wakefieldite (YVO4)
functional: DD-PBE0
calculated largest Eg near the Fermi energy: 5.044 eV
calculated E_LUMO − E_HOMO: 5.044 eV
lab value: band gap = 3.8 eV